Calculated properties

Calculations on Li₃CeY₂Te₆ (C2/m, monoclinic) with r²SCAN+rVV10 shifted to the HSE06 gap yield a theoretical onset above band gap of 1.75 eV, an onset of direct absorption at 10 per μm of 3.90 eV, a direct absorption at 589 nm of 0.00 per μm and an efficiency of an ideal solar cell 0.5 μm thick by direct absorption of 3.7 %.
With r²SCAN+U shifted to the HSE06 gap, we obtain for LaAgMgFeO₆ (Pc, monoclinic) a theoretical onset above band gap of 0.05 eV, an onset of direct absorption at 10 per μm of 1.95 eV, a direct absorption at 589 nm of 23 per μm and an efficiency of an ideal solar cell 0.5 μm thick by direct absorption of 31.8 %.
Calculations on Ba₄BiPO (I4mm, tetragonal) with r²SCAN shifted to the HSE06 gap+SOC yield a theoretical onset above band gap of 0.09 eV, an onset of direct absorption at 10 per μm of 2.02 eV, a direct absorption at 589 nm of 12 per μm and an efficiency of an ideal solar cell 0.5 μm thick by direct absorption of 22.3 %.
Calculations on GdFePoO6 (P-31c) with r²SCAN+U shifted to the HSE06 gap yield a theoretical onset above band gap of 0.61 eV, an onset of direct absorption at 10 per μm of 3.61 eV, a direct absorption at 589 nm of 0.00 per μm and an efficiency of an ideal solar cell 0.5 μm thick by direct absorption of 2.8 %.
Calculations on Tl₂ZrI₅Cl (I4mm, tetragonal) with r²SCAN+rVV10 shifted to the HSE06 gap yield a theoretical onset above band gap of 0.35 eV, an onset of direct absorption at 10 per μm of 2.93 eV, a direct absorption at 589 nm of 0.00 per μm and an efficiency of an ideal solar cell 0.5 μm thick by direct absorption of 11.3 %.
With r²SCAN+rVV10 shifted to the HSE06 gap, we obtain for LiTlCdTe2 (C2/m) a theoretical onset above band gap of 0.14 eV, an onset of direct absorption at 10 per μm of 2.52 eV, a direct absorption at 589 nm of 0.23 per μm and an efficiency of an ideal solar cell 0.5 μm thick by direct absorption of 17.8 %.
Calculations on UHI2 (R3m) with r²SCAN+rVV10 shifted to the HSE06 gap yield a theoretical onset above band gap of 0.10 eV, an onset of direct absorption at 10 per μm of 2.39 eV, a direct absorption at 589 nm of 0.75 per μm and an efficiency of an ideal solar cell 0.5 μm thick by direct absorption of 19.2 %.
With r²SCAN+U shifted to the HSE06 gap, we obtain for LiMgCrO4 (Cmcm) a theoretical onset above band gap of 1.55 eV, an onset of direct absorption at 10 per μm of 4.15 eV, a direct absorption at 589 nm of 0.00 per μm and an efficiency of an ideal solar cell 0.5 μm thick by direct absorption of 2.6 %.
Calculations on ZrGeMoO₆ (P4₂nm, tetragonal) with r²SCAN+U shifted to the HSE06 gap yield a theoretical onset above band gap of 0.10 eV, an onset of direct absorption at 10 per μm of 3.63 eV, a direct absorption at 589 nm of 1.4 per μm and an efficiency of an ideal solar cell 0.5 μm thick by direct absorption of 14.4 %.
Calculations on Sr₃CaIrO₆ (R3̄c, rhombohedral) with r²SCAN shifted to the HSE06 gap yield a theoretical onset above band gap of 0.07 eV, an onset of direct absorption at 10 per μm of 1.48 eV, a direct absorption at 589 nm of 1.5 per μm and an efficiency of an ideal solar cell 0.5 μm thick by direct absorption of 20.1 %.
Calculations on Ti₂O₃ (C2/m, monoclinic) with r²SCAN+U shifted to the HSE06 gap yield a theoretical onset above band gap of 0.30 eV, an onset of direct absorption at 10 per μm of 2.81 eV, a direct absorption at 589 nm of 0.84 per μm and an efficiency of an ideal solar cell 0.5 μm thick by direct absorption of 18.0 %.
With r²SCAN shifted to the HSE06 gap, we obtain for Zr₂N₂Se (P6₃/mmc, hexagonal) a theoretical onset above band gap of 1.92 eV, an onset of direct absorption at 10 per μm of 3.25 eV, a direct absorption at 589 nm of 0.00 per μm and an efficiency of an ideal solar cell 0.5 μm thick by direct absorption of 1.3 %.
With r²SCAN+rVV10 shifted to the HSE06 gap, we obtain for RuH2Cl6 (C2/c) a theoretical onset above band gap of 0.00 eV, an onset of direct absorption at 10 per μm of 1.49 eV, a direct absorption at 589 nm of 1.7 per μm and an efficiency of an ideal solar cell 0.5 μm thick by direct absorption of 25.3 %.
Calculations on TlPuH₂Br₈ (P1̄, triclinic) with r²SCAN+rVV10 shifted to the HSE06 gap yield a theoretical onset above band gap of 0.22 eV, an onset of direct absorption at 10 per μm of 1.53 eV, a direct absorption at 589 nm of 11 per μm and an efficiency of an ideal solar cell 0.5 μm thick by direct absorption of 26.0 %.
Calculations on Rb₂Th₂S₅ (Cmce, orthorhombic) with r²SCAN+rVV10 shifted to the HSE06 gap yield a theoretical onset above band gap of 1.07 eV, an onset of direct absorption at 10 per μm of 3.43 eV, a direct absorption at 589 nm of 0.80 per μm and an efficiency of an ideal solar cell 0.5 μm thick by direct absorption of 11.8 %.
Calculations on Ba₂CuGaS₄ (P2₁/m, monoclinic) with r²SCAN shifted to the HSE06 gap yield a theoretical onset above band gap of 0.43 eV, an onset of direct absorption at 10 per μm of 3.23 eV, a direct absorption at 589 nm of 0.00 per μm and an efficiency of an ideal solar cell 0.5 μm thick by direct absorption of 5.8 %.